Computed values

| Crystal | Symmetry | Method | Result |
|---|---|---|---|
| PtInSn | F-43m | r2SCAN | width of the hyperbolic range of photon energy 0.00 eV; chroma C* 7; lightness L* 75; redness a* -1; yellowness b* -7; least plasma energy over polarisations 6.79 eV |
| CaBeGe | P4/nmm | r2SCAN | width of the hyperbolic range of photon energy 0.20 eV; chroma C* 5; lightness L* 73; redness a* -3; yellowness b* -4; least plasma energy over polarisations 0.65 eV |
| Pt3CuAl8 | P4/mmm | r2SCAN | width of the hyperbolic range of photon energy 0.00 eV; chroma C* 32; lightness L* 90; redness a* -4; yellowness b* 32; least plasma energy over polarisations 6.94 eV |
| Hf2B3Cl | P-3m1 | r2SCAN+rVV10 | width of the hyperbolic range of photon energy 0.45 eV; chroma C* 3; lightness L* 74; redness a* 3; yellowness b* 1; least plasma energy over polarisations 0.45 eV |
| MgPd2Sn | I4/mmm | r2SCAN | width of the hyperbolic range of photon energy 0.00 eV; chroma C* 18; lightness L* 75; redness a* 4; yellowness b* 17; least plasma energy over polarisations 6.42 eV |
| Ca2AuIn | Fm-3m | r2SCAN | width of the hyperbolic range of photon energy 0.00 eV; chroma C* 11; lightness L* 79; redness a* 2; yellowness b* 11; least plasma energy over polarisations 6.51 eV |
| SrCaInN | Cmcm | r2SCAN+rVV10 | width of the hyperbolic range of photon energy 0.97 eV; chroma C* 2; lightness L* 69; redness a* 0.00; yellowness b* -2; least plasma energy over polarisations 0.63 eV |
| Y7In3C2 | Cmmm | r2SCAN | width of the hyperbolic range of photon energy 0.00 eV; chroma C* 3; lightness L* 76; redness a* 2; yellowness b* -2; least plasma energy over polarisations 1.50 eV |
| YNiSi | I41md | r2SCAN | width of the hyperbolic range of photon energy 0.00 eV; chroma C* 19; lightness L* 81; redness a* -4; yellowness b* 19; least plasma energy over polarisations 4.02 eV |
| CaPd2Be2 | I4/mmm | r2SCAN | width of the hyperbolic range of photon energy 0.00 eV; chroma C* 17; lightness L* 87; redness a* -3; yellowness b* 16; least plasma energy over polarisations 3.56 eV |
| PbCu2Te3 | P2_1/m | r2SCAN | width of the hyperbolic range of photon energy 0.29 eV; chroma C* 6; lightness L* 72; redness a* -4; yellowness b* -5; least plasma energy over polarisations 1.35 eV |
| Nb5N7 | Immm | r2SCAN | width of the hyperbolic range of photon energy 0.27 eV; chroma C* 13; lightness L* 61; redness a* 1; yellowness b* -13; least plasma energy over polarisations 1.28 eV |
| Li7Zn5Ge3 | Fmm2 | r2SCAN | width of the hyperbolic range of photon energy 0.00 eV; chroma C* 18; lightness L* 60; redness a* 10; yellowness b* -15; least plasma energy over polarisations 4.51 eV |
| Zr3Te2 | I4/mmm | r2SCAN+rVV10 | width of the hyperbolic range of photon energy 0.00 eV; chroma C* 5; lightness L* 69; redness a* -2; yellowness b* -4; least plasma energy over polarisations 1.15 eV |
| YHCl | R-3m | r2SCAN | width of the hyperbolic range of photon energy 0.13 eV; chroma C* 3; lightness L* 62; redness a* 1; yellowness b* 3; share of sunlight that a flat surface absorbs 70 % |
| BeAlB | F-43m | r2SCAN | width of the hyperbolic range of photon energy 0.00 eV; chroma C* 5; lightness L* 65; redness a* 0.00; yellowness b* -5; share of sunlight that a flat surface absorbs 67 % |
| Ni6Ga2B | Fm-3m | r2SCAN | width of the hyperbolic range of photon energy 0.00 eV; chroma C* 16; lightness L* 81; redness a* -1; yellowness b* 16; least plasma energy over polarisations 3.59 eV |
| Ta2WRu | Fm-3m | r2SCAN | width of the hyperbolic range of photon energy 0.00 eV; chroma C* 6; lightness L* 84; redness a* 0.00; yellowness b* 6; least plasma energy over polarisations 3.85 eV |
| Li6HgBi | P4/mmm | r2SCAN+rVV10 | width of the hyperbolic range of photon energy 0.00 eV; chroma C* 18; lightness L* 62; redness a* -7; yellowness b* -17; least plasma energy over polarisations 4.55 eV |
| PtCdSn | F-43m | r2SCAN | width of the hyperbolic range of photon energy 0.00 eV; chroma C* 34; lightness L* 82; redness a* 10; yellowness b* 32; least plasma energy over polarisations 7.59 eV |
| HfHCl | R-3m | r2SCAN+rVV10 | width of the hyperbolic range of photon energy 0.00 eV; chroma C* 18; lightness L* 70; redness a* -1; yellowness b* 18; share of sunlight that a flat surface absorbs 66 % |
| Ca3Au2Zn2P4 | P-3m1 | r2SCAN+rVV10 | width of the hyperbolic range of photon energy 0.00 eV; chroma C* 4; lightness L* 71; redness a* -4; yellowness b* 0.00; share of sunlight that a flat surface absorbs 64 % |
| BeAs9 | P3m1 | r2SCAN | width of the hyperbolic range of photon energy 0.00 eV; chroma C* 2; lightness L* 72; redness a* -1; yellowness b* -2; least plasma energy over polarisations 1.51 eV |
| MgAuIn | Pnma | r2SCAN | width of the hyperbolic range of photon energy 0.00 eV; chroma C* 4; lightness L* 85; redness a* -4; yellowness b* -1; least plasma energy over polarisations 4.68 eV |
| PbBi2Po2 | P-3m1 | r2SCAN+rVV10 | width of the hyperbolic range of photon energy 0.00 eV; chroma C* 1; lightness L* 92; redness a* -1; yellowness b* 0.00; share of sunlight that a flat surface absorbs 27 % |
| Zr2NiP2 | P63/mmc | r2SCAN | width of the hyperbolic range of photon energy 0.00 eV; chroma C* 12; lightness L* 79; redness a* -7; yellowness b* 10; least plasma energy over polarisations 2.31 eV |
| BaZnSn3 | I4mm | r2SCAN | width of the hyperbolic range of photon energy 0.63 eV; chroma C* 3; lightness L* 81; redness a* -3; yellowness b* -1; least plasma energy over polarisations 2.10 eV |
| Heusler MgPd2In | - | r2SCAN | width of the hyperbolic range of photon energy 0.00 eV; chroma C* 29; lightness L* 82; redness a* 6; yellowness b* 29; least plasma energy over polarisations 8.02 eV |
| Li7Ge2 | Cmmm | r2SCAN | width of the hyperbolic range of photon energy 0.44 eV; chroma C* 6; lightness L* 77; redness a* -4; yellowness b* 4; least plasma energy over polarisations 1.21 eV |
| Ca3In | Fm-3m | r2SCAN | width of the hyperbolic range of photon energy 0.00 eV; chroma C* 7; lightness L* 82; redness a* 0.00; yellowness b* 7; least plasma energy over polarisations 3.32 eV |
| ZrMoSi | Pnma | r2SCAN | width of the hyperbolic range of photon energy 0.00 eV; chroma C* 3; lightness L* 78; redness a* 0.00; yellowness b* 3; least plasma energy over polarisations 2.66 eV |
| CaPt3P | P4/nmm | r2SCAN+rVV10 | width of the hyperbolic range of photon energy 0.00 eV; chroma C* 1; lightness L* 80; redness a* 1; yellowness b* 0.00; least plasma energy over polarisations 3.40 eV |